triclinic Li2IrO3 (P-1, triclinic) | DFT (r2SCAN) | Ir 5d electron count per atom (filled states): 6.8 | VBM-referenced center of mass of the occupied Ir 5d partial DOS: -3.91 eV | O 2p electron count per atom (filled states): 5.0 | VBM-referenced center of mass of the occupied O 2p partial DOS: -4.44 eV
rhombohedral Rb3Ce3CrSe8 (R-3m, rhombohedral) | r2SCAN+rVV10 | Ce 4f electron count per atom (filled states): 1.1 | occupied Ce 4f band center relative to the Fermi level: -0.53 eV
BaBiF6 (P42/mcm) | DFT (r2SCAN) | F 2p electron count per atom (filled states): 5.7 | VBM-referenced center of mass of the occupied F 2p partial DOS: -3.16 eV
NiCo3Cr8S16 (Pmm2) | DFT (r2SCAN) | S 3p electron count per atom (filled states): 4.7 | VBM-referenced center of mass of the occupied S 3p partial DOS: -3.45 eV
rhombohedral K3Ce3US8 (R-3m, rhombohedral) | r2SCAN+rVV10 | U 5f electron count per atom (filled states): 2.8 | VBM-referenced center of mass of the occupied U 5f partial DOS: -1.24 eV | S 3p electron count per atom (filled states): 4.7 | VBM-referenced center of mass of the occupied S 3p partial DOS: -3.09 eV
rhombohedral CsTeF6 (R-3m, rhombohedral) | DFT (r2SCAN) | Cs 5p electron count per atom (filled states): 6.0 | VBM-referenced center of mass of the occupied Cs 5p partial DOS: -6.82 eV | Te 5s electron count per atom (filled states): 1.3 | VBM-referenced center of mass of the occupied Te 5s partial DOS: -9.28 eV | Te 5p electron count per atom (filled states): 1.2 | VBM-referenced center of mass of the occupied Te 5p partial DOS: -7.45 eV
NiPd7 (Fm-3m) | DFT (r2SCAN) | Ni 3d electron count per atom (filled states): 8.6 | occupied Ni 3d band center relative to the Fermi level: -2.50 eV | Pd 4d electron count per atom (filled states): 9.3 | occupied Pd 4d band center relative to the Fermi level: -2.72 eV
tetragonal LaCeCu2O2S2 (P4mm, tetragonal) | DFT (r2SCAN) | S 3p electron count per atom (filled states): 4.9 | VBM-referenced center of mass of the occupied S 3p partial DOS: -5.09 eV
triclinic CrGeOS (P1, triclinic) | DFT (r2SCAN) | Cr 3d electron count per atom (filled states): 4.5 | VBM-referenced center of mass of the occupied Cr 3d partial DOS: -1.87 eV | Ge 4s electron count per atom (filled states): 1.5 | VBM-referenced center of mass of the occupied Ge 4s partial DOS: -7.03 eV | Ge 4p electron count per atom (filled states): 1.6 | VBM-referenced center of mass of the occupied Ge 4p partial DOS: -4.29 eV
monoclinic PaOBr (P2/m, monoclinic) | r2SCAN+rVV10 | Pa 6d electron count per atom (filled states): 1.8 | VBM-referenced center of mass of the occupied Pa 6d partial DOS: -4.99 eV | Pa 5f electron count per atom (filled states): 1.8 | VBM-referenced center of mass of the occupied Pa 5f partial DOS: -1.43 eV | O 2p electron count per atom (filled states): 4.5 | VBM-referenced center of mass of the occupied O 2p partial DOS: -6.52 eV
black sodalite (Na4Al3Si3O12) | DFT (r2SCAN) | Al 3p electron count per atom (filled states): 0.7 | VBM-referenced center of mass of the occupied Al 3p partial DOS: -7.38 eV | Si 3p electron count per atom (filled states): 0.9 | VBM-referenced center of mass of the occupied Si 3p partial DOS: -7.89 eV | O 2p electron count per atom (filled states): 5.2 | VBM-referenced center of mass of the occupied O 2p partial DOS: -6.31 eV
cubic Ba2ZrVS6 (Fm-3m, cubic) | DFT (r2SCAN) | Ba 5p electron count per atom (filled states): 6.0 | occupied Ba 5p band center relative to the Fermi level: -12.64 eV | Zr 4d electron count per atom (filled states): 2.8 | V 3d electron count per atom (filled states): 3.6 | occupied V 3d band center relative to the Fermi level: -2.79 eV | S 3p electron count per atom (filled states): 4.9
orthorhombic CsPuSeF2 (Cmcm, orthorhombic) | r2SCAN+rVV10 | Cs 5p electron count per atom (filled states): 5.9 | occupied Cs 5p band center relative to the Fermi level: -8.75 eV | Pu 6d electron count per atom (filled states): 1.4 | occupied Pu 6d band center relative to the Fermi level: -4.14 eV | Pu 5f electron count per atom (filled states): 5.2 | occupied Pu 5f band center relative to the Fermi level: -1.23 eV
cubic Fr2YbAgF6 (Fm-3m, cubic) | DFT (r2SCAN) | Ag 4d electron count per atom (filled states): 9.9 | VBM-referenced center of mass of the occupied Ag 4d partial DOS: -0.80 eV | Yb 5d electron count per atom (filled states): 1.1 | VBM-referenced center of mass of the occupied Yb 5d partial DOS: -4.39 eV | Yb 4f electron count per atom (filled states): 13 | VBM-referenced center of mass of the occupied Yb 4f partial DOS: -1.46 eV
monoclinic Ba8As3P2 (P2/m, monoclinic) | r2SCAN+rVV10 | Ba 5p electron count per atom (filled states): 6.0 | VBM-referenced center of mass of the occupied Ba 5p partial DOS: -13.79 eV | As 4s electron count per atom (filled states): 1.8 | VBM-referenced center of mass of the occupied As 4s partial DOS: -9.34 eV | As 4p electron count per atom (filled states): 5.0 | VBM-referenced center of mass of the occupied As 4p partial DOS: -1.40 eV
tetragonal Sr5BiAs2 (I4/mcm, tetragonal) | r2SCAN+rVV10 | Bi 6s electron count per atom (filled states): 1.8 | VBM-referenced center of mass of the occupied Bi 6s partial DOS: -10.32 eV | Bi 6p electron count per atom (filled states): 4.9 | VBM-referenced center of mass of the occupied Bi 6p partial DOS: -1.76 eV | As 4s electron count per atom (filled states): 1.8 | VBM-referenced center of mass of the occupied As 4s partial DOS: -9.92 eV